First-principles data

We ran r2SCAN meta-GGA on an O atom (bonded to 1 In, 2 Ga and 1 Zn; 3.28 Å from the defect) at interstitial H (charge -1; as H on metal; nearest metals Zn at 1.6 Å, Ga at 2.0 Å, Zn at 2.2 Å, Zn at 2.8 Å and Ga at 2.9 Å) in amorphous InGaZnO4 (cooled at 3 K/ps) (remark: such values missed their lab check; a learned potential made the glass; usually not the lowest form at this charge) and found that its C_Q(¹⁷O) is -3.62 MHz and its EFG tensor asymmetry is 0.36.